We ran HSE06 with spin–orbit coupling on Zr3N4 (Pnma) and found that its undoped thermopower S at 900 K with relaxation time inversely proportional to the DOS is 718 uV/K.

When electron transport in ScAlO3 (P21/m) is calculated with HSE06 with spin–orbit coupling, the max. power factor/τ (T = 300 K) is 9.3 ×10¹⁰ W/(m K² s), the max. power factor/τ (T = 600 K) is 20 ×10¹⁰ W/(m K² s) and the max. power factor/τ (T = 900 K) is 28 ×10¹⁰ W/(m K² s).

When CuPdS4 (P-1) is calculated with r2SCAN+rVV10, the E_f is -0.21 eV per atom.

We ran r²SCAN on Sn-119 Mossbauer data on Sr3Sn2 (P4/mbm) and found that its Mössbauer quadrupole splitting of tin is 1.33 mm/s, its zz component of the Sn electric-field-gradient tensor in its principal axis system is -14.7 ×10²¹ V/m² and its Sn quadrupolar asymmetry parameter ηQ is 0.76.

We ran r²SCAN on Ir-193 Mossbauer data on Ca2MnIr2 (C2/c) and found that its Mössbauer quadrupole splitting of iridium is -3.28 mm/s and its zz component of the Ir electric-field-gradient tensor in its principal axis system is -20.5 ×10²¹ V/m².

We ran r2SCAN with spin–orbit coupling on Nb6FeSn (Pm-3) and found that its orbital magnetic moment of niobium with spins along the b axis is -0.006 Bohr magnetons, its orbital magnetic moment of iron with spins along the b axis is 0.059 Bohr magnetons and its mL(Fe) with spins along the c direction is 0.057 Bohr magnetons.

When a substitutionally disordered alloy of Pb0.933Sn0.067Se (Fm-3m) is calculated with HSE06, the computed E_gap is 0.61 eV.

When HgCo(CO3)2 (R-3) is calculated with r2SCAN+U, the zz component of the Hg electric-field-gradient tensor in its principal axis system is -6.29 ×10²¹ V/m², the Hg quadrupolar asymmetry parameter ηQ is 0.00, the magnitude of e²qQ/h at the Hg site is 58.9 MHz and the highest NQR transition frequency for Hg is 29.4 MHz.

We ran r²SCAN on Ti4VMn5 (P4/mmm) and found that its magnetic ordering (Curie) temperature is 1430 K, its mean-field critical temperature is 2760 K, its ΘCW is -2230 K, its magnon band width is 1010 meV, its spin wave stiffness D is 2070 meV Å² and its exchange stiffness parameter is 23 pJ/m.

When ScMn4Si2 (P42/mnm) is calculated with r2SCAN with spin–orbit coupling, the magnetocrystalline anisotropy constant is 0.28 MJ/m³ and the magnetocrystalline anisotropy (MCA) is 0.045 meV per magnetic atom.

We ran r²SCAN on Au-197 Mossbauer data on La4Ni3Au (Pmm2) and found that its Mössbauer quadrupole splitting of gold is 2.61 mm/s, its zz component of the Au electric-field-gradient tensor in its principal axis system is 24.1 ×10²¹ V/m² and its Au quadrupolar asymmetry parameter ηQ is 0.37.

We ran r2SCAN+rVV10 on MgSnAsP (Cc) and found that its root mean square displacement (RMSD) of As along the crystallographic a axis at 298 K is 0.102 Å, its rms displacement u_rms of As along [010] at T = 298 K is 0.102 Å, its 298 K rms displacement ⟨u_c²⟩^(1/2) of arsenic atoms is 0.107 Å, its root mean square displacement (RMSD) of P along the crystallographic a axis at 298 K is 0.101 Å, its rms displacement u_rms of P along [010] at T = 298 K is 0.102 Å and its 298 K rms displacement ⟨u_c²⟩^(1/2) of phosphorus atoms is 0.099 Å.

When Mn4Se5S (C2/m) is calculated with r2SCAN with spin–orbit coupling, the magnetocrystalline anisotropy constant is 0.39 MJ/m³, the magnetocrystalline anisotropy (MCA) is 0.13 meV per magnetic atom, the anisotropy field is 1.1 T, the magnetic hardness parameter κ is 0.79 and the theoretical (BH)_max is 158 kJ/m³.

We ran r2SCAN+rVV10 on cubic GeTe(100) on a rhombohedral InF3(11-20) substrate and found that its shortest nearest-neighbor distance across the interface is 2.03 Å.

When W on N's site in Mg3WN4 (Pmn21) (site 2a at 0 0.83 0.14) is calculated with r2SCAN with HSE06 band edges (remark: further charges may be stable), the (+/2+) double donor level above the valence band is 2.57 eV, the (+/2+) double donor level below the conduction band is 2.26 eV and the (2-/-) double acceptor level below the conduction band is 0.67 eV.

When Ag2ZnAuF6 (P-1) is calculated with r²SCAN, the Ag quadrupolar asymmetry parameter ηQ is 0.13.

We ran r²SCAN on ScHf2CuAu2Zn3 (Amm2) and found that its magnitude of e²qQ/h at the Hf site is 893 MHz and its highest NQR transition frequency for Hf is 191 MHz.

We ran r2SCAN with HSE06 band edges on Ge_Cd in wurtzite-derived CdGeN2 (host decomposition products as atomic reservoirs) (remark: further charges may be stable) and found that its defect formation energy of the +1 charge state for EF at the valence band edge is -0.39 eV.

When Y2Co3Ge (P63/mmc) is calculated with r²SCAN, the spin wave stiffness D is 441 meV Å² and the exchange stiffness parameter is 6.3 pJ/m.

We ran HSE06 with spin–orbit coupling on HgCd3S4 (Pmn21) and found that its intrinsic conductivity normalised by the relaxation time τ at 900 K is 0.00011 ×10¹⁸ per Ω m s.

We ran r²SCAN on TiIr4Al3 (I4/mmm) and found that its magnitude of e²qQ/h at the Ir site is 229 MHz and its highest NQR transition frequency for Ir is 115 MHz.

When HgOs2F11 (C2/m) is calculated with r²SCAN, the zz component of the Hg electric-field-gradient tensor in its principal axis system is -4.95 ×10²¹ V/m², the Hg quadrupolar asymmetry parameter ηQ is 0.40, the magnitude of e²qQ/h at the Hg site is 46.4 MHz and the highest NQR transition frequency for Hg is 23.8 MHz.

We ran r²SCAN on NaMnPdO4 (Imma) and found that its mean-field critical temperature is 169 K, its ΘCW is -166 K, its magnon band width is 22 meV, its fastest spin-wave speed is 9.8 km s⁻¹ and its slowest spin-wave velocity vsw is 1.2 km s⁻¹.

We ran HSE06 on Cs2Co2Cl7 (C2/m) and found that its largest absolute integrated magnetization in any Co atomic sphere is 2.98 Bohr magnetons and its largest absolute integrated magnetization in any Cl atomic sphere is 0.20 Bohr magnetons.

We ran r2SCAN with spin–orbit coupling on NbVPd4 (C2/m) and found that its magnetocrystalline anisotropy constant is 0.18 MJ/m³ and its magnetocrystalline anisotropy (MCA) is 0.10 meV per magnetic atom.

We ran r2SCAN+rVV10 on Ba6AuN (P-31m) and found that its magnitude of e²qQ/h at the Au site is 334 MHz and its highest NQR transition frequency for Au is 167 MHz.

We ran r2SCAN with HSE06 band edges on Ba_Cs in CsTa3O6(SeO3)2 (P-3m1) (in the growth limit that most favours this defect) (remark: further charges may be stable) and found that its formation energy with the Fermi level at midgap is 0.07 eV.

When La4AuGaO (Cmcm) is calculated with r²SCAN, the zz component of the Au electric-field-gradient tensor in its principal axis system is 47.2 ×10²¹ V/m², the Au quadrupolar asymmetry parameter ηQ is 0.02, the magnitude of e²qQ/h at the Au site is 625 MHz and the highest NQR transition frequency for Au is 312 MHz.

We ran r2SCAN+rVV10 on SiO2(100) (I-42d) on a tetragonal InGaP2(100) [zincblende (110)] substrate and found that its interfacial work of separation is 0.87 J/m2 and its interface dipole is 0.10 eV.

We ran r²SCAN on Ca2In8Al (P4/mmm) and found that its distance to the convex hull is 57 meV per atom.

We ran r2SCAN+rVV10 with HSE06 band edges on Mn_Ag in K3Ag3As2 (R-3m) (in the growth limit that most favours this defect) and found that its defect formation energy of the +1 charge state for EF at the valence band edge is 0.26 eV and its defect formation energy of the 0 charge state for EF at the valence band edge is 1.15 eV.

When C4H10Sb (P-1) is calculated with r2SCAN+rVV10 shifted to the HSE06 gap, the coefficient of direct absorption for 589 nm light is 16 per μm.